HSE06+BSE gives Cs2TeO2F4 [I4/mmm] (at 1 GPa) a binding energy of the lowest direct exciton of 2.963 eV and an energy of the lowest bright exciton of 2.974 eV.
r2SCAN predicts that MgTiRh4Zn2 [P4/mmm, tetragonal] (+3.6% [100]/[001] shear strain) has a density of states within about 0.2 eV of the Fermi level of 0.356 states/eV per atom, an energy relative to the unstrained cell of 5.584 meV/atom and a shear stress of 3.561 GPa.
mBEEF predicts that Ni3B2 [P4/mbm] (at 6 GPa) has a density of states within about 0.2 eV of the Fermi level of 0.569 states/eV per atom.
r2SCAN+D3(BJ) gives C10H10AgN2S8 [P-1] a density of states within about 0.4 eV of the Fermi level of 0.165 states/eV per atom.
PBEsol predicts that Rb2SrCaAsP [Pm, monoclinic] (+3% uniaxial deformation along [100]) (remark: doubtful) has a hole mass (harmonic mean over directions) of 1.072 m_e.
r2SCAN predicts that W2Ir3Ru3 [P-3m1] (on the lattice of Nb2Ir3Ru3) has a bulk modulus of 310 GPa.
PBEsol predicts that Cu4O3 [I41/amd] (-1.5% uniaxial strain along [100]) (remark: doubtful) has an energy relative to the unstrained cell of 0.821 meV/atom and a uniaxial stress, positive in tension of -1.483 GPa.
HISS gives Sr2AsBr [R-3m, rhombohedral] a calculated smallest direct gap of 2.320 eV, a hole mass (harmonic mean over directions) of 0.682 m_e, a shear modulus (Hill average) of 18.61 GPa, a Young's modulus (Hill average) of 46.23 GPa, an elastic constant C11 of 63.87 GPa and an elastic constant C12 of 18.52 GPa.